Cs2RbPuF6 [Fm-3m] / DFT (r2SCAN) / m(Pu) 4.35 μ_B
BaGe7N10 [Pc] / r2SCAN shifted to the HSE06 gap / RI (long-wavelength limit) 2.10 / electronic dielectric constant 4.39 / 589 nm refractive index 2.15 / birefringence in the long-wavelength limit 0.032 / Δn at 589 nm 0.035 / Abbe number (ν_d) 30
KFe4HC13O13 [Cc] / r2SCAN with spin–orbit coupling / r2SCAN+SOC band gap 1.75 eV
KNpF5 [C2/c] / r2SCAN+U / size of the spin moment per neptunium atom with spin-orbit interaction included 2.41 μ_B